Task: estimate the RPBE//rev-vdW-DF2 result for the reaction SiH3Br* → SiH2Br* + H* on Si-terminated ZrSi2(021) (axes c < a < b) (remark: not checked against measurements).
Answer: reaction energy with each species adsorbed separately -1.08 eV

Task: estimate the r2SCAN+rVV10 result for the reaction Si-O + H2S → Si-SH + H-O of one molecule with one Si-O bond in amorphous Si₄₂C₁₀O₆₄ cell representing H-free SiOC with 9 at.% C (single typical site: bond length 1.66 Å, Si under attack with 3 O and 1 C neighbors, departing O with 2 Si neighbors and a bond angle of 129°) (remark: this method missed its lab check on reaction energies; the glass is a bond-switching model; other bonds change too).
Answer: product-state energy with the free molecule plus empty glass as the zero of energy (negative = more stable) 1.84 eV

Q: What does rev-vdW-DF2 give for adsorbed NiCl₂ reacting with adsorbed Si to give adsorbed NiCl plus adsorbed SiCl on the Si-terminated (111) surface of NiSi₂ precovered with 15.6 Si per nm² (in-plane cell area 1.15 nm²) (remark: this method puts whole depositions too far uphill; an adsorbed state may be short-lived; it may split as it lands; the surface itself rearranges)?
A: The reaction energy with each species adsorbed separately is -0.53 eV.

Q: What does optB88-vdW//rev-vdW-DF2 give for the reaction Rh(CH2CHCH2)2* + O* → Rh(CH2CHCH2)(CH2CHCH)* + OH* on Rh(100) (remark: this method puts whole depositions too far uphill)?
A: The reaction energy with each species adsorbed separately is -0.27 eV.

Task: estimate the r2SCAN+rVV10//rev-vdW-DF2 result for the reaction AlH* → Al* + H* on Al-terminated D023-ZrAl3(110) (remark: this method puts whole depositions too far uphill).
Answer: reaction energy with each species adsorbed separately -0.18 eV

Q: What does r2SCAN+rVV10 give for the reaction AlCl3 → AlCl2* + Cl* (dissociative adsorption) on adsorbate-free TiN(100) (A = 1.16 nm² per surface cell) (remark: not checked against measurements)?
A: The energy change on going from the separated reactants to the product is -2.21 eV.

Q: What does optB88-vdW//rev-vdW-DF2 give for CH₃OH* → CH₃O* + H* on Ru(10-15) precovered with 5.9 C₂H₅/nm² (in-plane cell area 1.35 nm²) (remark: not checked against measurements; the layer rearranges into a higher form than its reference, and a lower one may exist; the layer rearranges into a lower form than its reference; the layer has a lower arrangement that the search missed; the search may have missed a lower arrangement of the layer)?
A: The reaction energy with each species adsorbed separately is -0.41 eV.

Q: What does RPBE//rev-vdW-DF2 give for the reaction Si2Cl6* → 2 SiCl3* on Mo/Si-terminated tetragonal MoSi2(110) (remark: not checked against measurements)?
A: The reaction energy with each species adsorbed separately is -1.05 eV.

Q: What does RPBE//rev-vdW-DF2 give for the reaction Al(CH3CH(CH2)CH3)2* + Ni(tmeda)Cl2* → Al(CH3CH(CH2)CH3)2Cl* + Ni(tmeda)Cl* on Al-terminated NiAl(100) (tmeda: tetramethylethylenediamine) (remark: this method puts whole depositions too far uphill)?
A: The reaction energy with each species adsorbed separately is -0.07 eV.

Q: What does PBE0-D3(BJ) on r2SCAN+rVV10 geometries give for the reaction Ge-Ge + H2 → Ge-H + H-Ge of one molecule with one Ge-Ge bond in glassy GeSe (minimum over the sampled bonds of this type) (remark: the same calculation in r2SCAN+rVV10 missed its lab check on reaction energies; a learned potential made the glass)?
A: The product-state energy with the free molecule plus empty glass as the zero of energy (negative = more stable) is 0.09 eV.

Task: estimate the rev-vdW-DF2 result for the reaction Ir(C2H4)* → Ir* + C2H4* on Ir(111) precovered with 5.8 N per nm² (1.03 nm² cell) (remark: this method puts whole depositions too far uphill).
Answer: reaction energy with each species adsorbed separately 0.54 eV

Q: What does r2SCAN on r2SCAN+rVV10 geometries give for the reaction Ta-O + HCl → Ta-Cl + H-O of one molecule with one Ta-O bond in glassy Ta₂O₅ (representative scissile bond of 1.9 Å, attacked Ta center 6-fold coordinated by O, departing O 2-fold by Ta with a bond angle of 141°) (remark: the same calculation in r2SCAN+rVV10 missed its lab check on reaction energies; a learned potential made the glass; other bonds change too; the search is unsure in glasses with a metal; the molecule splits at another bond first; the attacked bond doesn't fully break)?
A: The product-state energy with the free molecule plus empty glass as the zero of energy (negative = more stable) is 1.38 eV.

Task: estimate the rev-vdW-DF2//r2SCAN+rVV10 result for the etch step XeF2(g) → F (on 3 Ta) + XeF (near the surface, with no covalent bond to it) (XeF2 breaking its Xe-F bond) on clean tantalum-terminated θ-TaN(0001) surface (surface area of 0.89 nm² per cell) (remark: not checked against measurements; its electronic state is in doubt; the surface is metastable, as it has a lower form).
Answer: energy change from the separated reactants to the product -4.43 eV

Q: What does RPBE//rev-vdW-DF2 give for dissociation of adsorbed SiClI₂ into SiI₂* and Cl* on Si-terminated Mo₅Si₃(110) (remark: not checked against measurements)?
A: The reaction energy with each species adsorbed separately is -1.07 eV.

Q: What does RPBE//rev-vdW-DF2 give for CH₃NH₂(ads) → CH₃NH(ads) + H(ads) on Ti₅Si₃(0001) with mixed Si/Ti termination (remark: not checked against measurements; the program warned about an electronic state)?
A: The reaction energy with each species adsorbed separately is -1.27 eV.

Task: estimate the r2SCAN+rVV10//rev-vdW-DF2 result for CHCNH* → CHCN* + H*, Al/Cu-terminated θ-CuAl₂(101) (remark: not checked against measurements).
Answer: reaction energy with each species adsorbed separately -0.26 eV

Q: What does rev-vdW-DF2 give for the TiSi₂(131) surface step SiHI₃(ad) → SiHI₂(ad) + I(ad) (Strukturbericht C54, Si/Ti-terminated, cell edges a < b < c) (remark: not checked against measurements)?
A: The reaction energy with each species adsorbed separately is -1.02 eV.

Task: estimate the rev-vdW-DF2 on r2SCAN+rVV10 geometries result for the reaction Si-O + H2O → Si-OH + H-O of one molecule with one Si-O bond in amorphous TiSi2O6 (at one 1.61 Å bond picked as typical, with the attacked Si bonded to 4 O, and the leaving O to 2 Si at an angle of 155° to the bond) (remark: the same calculation in r2SCAN+rVV10 missed its lab check on reaction energies; a learned potential made the glass; other bonds change too; the search is unsure in glasses with a metal).
Answer: product-state energy with the free molecule plus empty glass as the zero of energy (negative = more stable) -0.13 eV

Task: estimate the r2SCAN on r2SCAN+rVV10 geometries result for the reaction Si-H + NH3 → Si-NH2 + H2 of one molecule with one Si-H bond in Si₅₂N₅₆H₁₆ model of Si-rich a-SiN:H with 13% hydrogen content (averaged over 3 representative bonds) (remark: the same calculation in r2SCAN+rVV10 missed its lab check on reaction energies; the glass is a bond-switching model).
Answer: E_products − E_reactants (free molecule and empty glass as reactants, byproduct removed to the gas phase) -0.23 eV

Q: What does RPBE//rev-vdW-DF2 give for the reaction tmeda* → CH3N(CH2)CH2CH2N(CH3)CH3* + H* on Al-terminated Ni2Al3(10-11) (tmeda: tetramethylethylenediamine) (remark: not checked against measurements)?
A: The reaction energy with each species adsorbed separately is -0.44 eV.

Q: What does r2SCAN+rVV10 give for the reaction O-H* + SiCl4 → O-SiCl3* + HCl (first ligand exchange) on hydroxylated monoclinic-phase HfO₂(-111) at 2.3 terminal OH, 2.3 bridging OH and 2.3 H₂O per nm² (in-plane supercell area of 1.31 nm²) (remark: not checked against measurements)?
A: The final-state energy with the by-product desorbed, referenced to the isolated reactants (best site found) is -0.84 eV.

Q: What does optB88-vdW//rev-vdW-DF2 give for CH₂N* dissociation to HCN* + H* at the (111) surface of platinum (remark: not checked against measurements)?
A: The reaction energy with each species adsorbed separately is 0.15 eV.

Q: What does rev-vdW-DF2//r2SCAN+rVV10 give for the etch step (*O)2SiF(OH) + HF(g) + NH3(g) → (*O)SiF2(OH) + *OH + NH3(g) (HF breaking the Si-O back bond, with NH3 as the proton's relay) on α-quartz SiO₂(0001) with 9.7 geminal OH groups per nm² (surface area of 1.44 nm² per cell) (remark: not checked against measurements)?
A: The reaction energy from the separated reactants to the separated products is -0.25 eV, the ΔE_rxn (separated reactants → adsorbed products, before desorption) is -0.27 eV and the desorption energy of the gaseous reaction product is 0.02 eV.

Task: estimate the rev-vdW-DF2 result for the I-transfer step Al(CH₃CH(CH₂)CH₃)2* + CuI* → Al(CH₃CH(CH₂)CH₃)2I* + Cu* on Al/Cu-terminated η2-CuAl(001) (b < c < a axis setting) (remark: this method puts whole depositions too far uphill).
Answer: reaction energy with each species adsorbed separately 0.31 eV